Simulation summary

Compound & Symmetry & Case & expt. & Method & Result \\
\hline
Hf2MnRh & P4/mmm & +0.8% [110] uniaxial strain & - & DFT-PBEsol & lowest optical phonon at the zone centre (negative if imaginary) 81.44 cm⁻¹ \\
Rb2AuCuSe2 & C2/m & - & - & DFT-PBEsol & lowest optical phonon at the zone centre (negative if imaginary) 24.46 cm⁻¹; mean electronic relative permittivity 5.128; long-wavelength refractive index (mean over directions) 2.265 \\
Cs3At2IBr3Cl3 & Cm & - & - & DFT (r2SCAN) & lowest optical phonon at the zone centre (negative if imaginary) 30.12 cm⁻¹; mean electronic relative permittivity 3.376; long-wavelength refractive index (mean over directions) 1.837 \\
Nb3VS10 & Pm & - & - & r²SCAN+D3(BJ) & lowest optical phonon at the zone centre (negative if imaginary) -26.14 cm⁻¹ \\
KNa2ZnH5 & Immm & -1% biaxial strain in the (001) plane & - & r²SCAN+D3(BJ)-ATM & lowest optical phonon at the zone centre (negative if imaginary) 87.99 cm⁻¹; mean electronic relative permittivity 3.839; long-wavelength refractive index (mean over directions) 1.959 \\
Ag2Cu2TiTe4 & I-42m & +0.75% (001) biaxial strain & - & PET-MAD-S 1.6 (machine-learned potential) & lowest optical phonon at the zone centre (negative if imaginary) 44.48 cm⁻¹ \\
Ga3In2Bi5 & I-4m2 & +0.8% (100) biaxial strain & - & DFT-PBEsol & lowest optical phonon at the zone centre (negative if imaginary) 23.86 cm⁻¹ \\
SiO2 & Ibam & - & SiO2 (amorphous): electronic permittivity = 2.25; SiO2 (amorphous, fused silica glass): refractive index = 1.458 (at 589 nm) & DFT (r2SCAN) & lowest optical phonon at the zone centre (negative if imaginary) -45.40 cm⁻¹; mean electronic relative permittivity 2.343; long-wavelength refractive index (mean over directions) 1.531 \\
Zn2Ge2P2SbAs & P1 & - & - & MACE-MPA-0+D3(BJ) (machine-learned potential) & lowest optical phonon at the zone centre (negative if imaginary) 67.44 cm⁻¹ \\
Ti3Cu & Fm-3m & - & - & hybrid DFT (HSE06) & lowest optical phonon at the zone centre (negative if imaginary) 136.5 cm⁻¹ \\
Cd2HgZnTe4 & P-4m2 & - & - & DFT-PBEsol & lowest optical phonon at the zone centre (negative if imaginary) 21.94 cm⁻¹; lattice thermal conductivity across the c axis at 300 K 2.191 W/(m K) \\
CuGaSnSe4 & I-4 & in the unit cell of CuAlSnSe4 & - & DFT (r2SCAN) & lowest optical phonon at the zone centre (negative if imaginary) 68.37 cm⁻¹ \\
CdHgTe2 & R3m & - & - & DFT (r2SCAN) & lowest optical phonon at the zone centre (negative if imaginary) 23.00 cm⁻¹; lattice thermal conductivity across the c axis at 300 K 1.567 W/(m K) \\
ZrPd & P4/nmm & on the lattice of TaPd & - & DFT (r2SCAN) & lowest optical phonon at the zone centre (negative if imaginary) 140.3 cm⁻¹ \\
Ta2Ni & I4/mmm & - & - & hybrid DFT (HSE06) & lowest optical phonon at the zone centre (negative if imaginary) 97.59 cm⁻¹ \\
BaMgB2O5 & C2 & - & - & DFT (r2SCAN) & lowest optical phonon at the zone centre (negative if imaginary) 112.5 cm⁻¹; mean electronic relative permittivity 2.711; long-wavelength refractive index (mean over directions) 1.647 \\
YTiIr2Al & I-4m2 & - & - & optB88-vdW & lowest optical phonon at the zone centre (negative if imaginary) 103.8 cm⁻¹ \\
GaAl3N2As2 & Cmm2 & - & - & hybrid DFT (HSE06) & lowest optical phonon at the zone centre (negative if imaginary) 118.3 cm⁻¹ \\
RbLiF2 & Cmcm & - & - & DFT-PBEsol & lowest optical phonon at the zone centre (negative if imaginary) 77.00 cm⁻¹; mean electronic relative permittivity 2.140; long-wavelength refractive index (mean over directions) 1.463 \\
Sc2O2Se & P-3m1 & - & - & LC-ωPBE & lowest optical phonon at the zone centre (negative if imaginary) 154.7 cm⁻¹ \\
Ta4Mo3 & I4/mmm & - & - & DFT (r2SCAN) & lowest optical phonon at the zone centre (negative if imaginary) 45.33 cm⁻¹ \\
HfTiZnIn & P4mm & (001) biaxial strain, ε_∥ = +2.4%, ε_⊥ = 0 & - & PET-OMAD-S (machine-learned potential) & lowest optical phonon at the zone centre (negative if imaginary) 88.98 cm⁻¹ \\
K3Ag3P2 & R-3m & in the unit cell of K3Ag3As2 & - & DFT (r2SCAN) & lowest optical phonon at the zone centre (negative if imaginary) 59.44 cm⁻¹; mean electronic relative permittivity 6.658; long-wavelength refractive index (mean over directions) 2.580 \\
MgCd2STe2 & I-4m2 & - & - & DFT (LDA) & lowest optical phonon at the zone centre (negative if imaginary) 37.70 cm⁻¹ \\